First-principles data

Calculations on the reaction Hf-O + HCl → Hf-Cl + H-O of one molecule with one Hf-O bond in amorphous-phase Hf2Si2O5N2 (at one 2.02 Å bond picked for a low transition state, with the attacked Hf bonded to 3 O and 2 N, and the leaving O to 1 Si and 1 Hf at an angle of 104° to the bond, at the transition state) with r2SCAN+rVV10 (remark: a learned potential made the glass; the attacked bond doesn't fully break) yield a Bader atomic charge Q of the attacked hafnium centre of 2.53 e, a Bader charge of the leaving oxygen of -1.50 e, an AIM charge on the chlorine atom from the reactant molecule of -0.38 e and a net atomic charge of the transferred H from Bader analysis of 0.39 e.